Computed values

## clean Mo(110), surface Mo atom (bonded to 10 Mo, and to 2 C and Co of the adsorbate; 0.2 Å below the adsorbate-free surface's top heavy atom) beside intact adsorbed Co(CO)3(NO), coverage 0.89 per nm²
r2SCAN on r2SCAN+rVV10 geometries results
Mo Bader charge (ground state): 0.31 e
Bader charge of Mo with the core hole (hole charge included): -0.17 e

## 2H-MoS2 (P63/mmc), W on Mo's site next to a vacancy of S, 2H polytype, at the measured lattice, charge 0
r2SCAN meta-GGA results
⟨q$_{Bader}$⟩ over 2 Mo atoms at 4.1 Å from the defect centre: 1.23 e
⟨q$_{Bader}$⟩ over 2 S atoms at 4.6 Å from the defect centre: -0.61 e

## clean m-HfO$_2$(001), Mo atom (in F4Mo; bonded to 4 F, and to 2 O of the surface) of reacted MoF6 (split into F4Mo (on Hf and O) and 2 × F (on Hf)), coverage 0.95 per nm²
r2SCAN on r2SCAN+rVV10 geometries results
remark: the surface is metastable, as it has a lower form; other products may be lower; less sure, as electrons probably drifted into a level that the hole pulls down
Bader charge of Mo with the core hole (hole charge included): 2.66 e
increase in the adsorbate's Bader electron population with the core hole (an overestimate of the charge transfer): 0.88

## adsorbate-free Ge(100) with buckled Ge-Ge dimers in a p(2×2) arrangement, Mo atom (in MoO2; bonded to 2 O, and to 2 Ge of the surface) of the adsorbed product of the step MoO2Cl* → MoO2* + Cl* (earlier: MoO2Cl2 dissociates at its bond to Cl), coverage 0.78 per nm²
r2SCAN on r2SCAN+rVV10 geometries results
remark: the product may have lower forms; less sure, as electrons probably drifted into a level that the hole pulls down
Bader charge of Mo with the core hole (hole charge included): 1.18 e
increase in the adsorbate's Bader electron population with the core hole (an overestimate of the charge transfer): 0.93

## bare Co(0001), Mo atom (bonded to O and 4 Cl, and to 2 Co of the surface) of intact adsorbed MoOCl4, coverage 1.19 per nm²
r2SCAN on r2SCAN+rVV10 geometries results
remark: at best metastable, as a reacted form is lower
Mo Bader charge (ground state): 1.57 e
Mo atomic spin moment (ground state): -1.53 Bohr magnetons

## NbAl3 (I4/mmm), Mo migration by the vacancy mechanism, starting from Mo on Al's site and a vacancy of Al, whose lowest pair has Mo moved to Nb's site
r2SCAN meta-GGA results
QTAIM (Bader) net atomic charge of Mo at the saddle point: -0.85 e
Mo magnetic moment at the saddle point: 0 Bohr magnetons
transition-state relaxation volume: 0.5 Å^3
d$_{min}$(Mo-Al) at the TS: 2.71 Å
d$_{min}$(Mo-Nb) at the TS: 2.75 Å